Simulation summary

orthorhombic SrZrO₃ (No. 74); DFT-HSE06; electronic permittivity 4.01; refractive index 2.00; birefringence 0.016; reflectance below the gap 0.112; electronic polarisability 8.33 Å³ per formula unit
Zr2FePdBi2 (I-42d); DFT-r2SCAN; electronic permittivity 20.6; ionic permittivity 12.6; refractive index 4.54; birefringence 0.008; reflectance below the gap 0.408; electronic polarisability 26.3 Å³ per formula unit
orthorhombic Dy₂ZnS₄ (No. 62); DFT-HSE06; electronic permittivity 5.23; refractive index 2.29; birefringence 0.013; reflectance below the gap 0.153; electronic polarisability 23.4 Å³ per formula unit
monoclinic Mn(IO₃)₂ (No. 4); DFT-HSE06; electronic permittivity 3.69; refractive index 1.92; birefringence 0.197; reflectance below the gap 0.100; electronic polarisability 15.7 Å³ per formula unit
monoclinic TlTbP₂Se₆ (No. 4); r2SCAN and r2SCAN+rVV10; electronic permittivity 7.51; ionic permittivity 4.92; refractive index 2.74; birefringence 0.045; reflectance below the gap 0.217; electronic polarisability 42.3 Å³ per formula unit